DFT results

compound, symmetry, theory, result
HfW2C2, R-3m, r²SCAN, electronic DOS in a window of about ±0.2 eV centered on the Fermi energy 0.418 states/eV per atom; Drude plasma energy ħω_p averaged over directions 6.169 eV; unscreened plasma energy in the basal plane 6.187 eV; free-carrier plasma energy in the c direction 6.133 eV; directionally averaged resistivity–mean free path product 8.684 10⁻¹⁶ Ω m²; basal-plane ρλ 8.906 10⁻¹⁶ Ω m²
Mo-V-Rh compound Mo2VRh, P4/mmm, HSE12, electronic DOS in a window of about ±0.2 eV centered on the Fermi energy 0.668 states/eV per atom; mean Fermi velocity ⟨vF⟩ 4.257 10⁵ m/s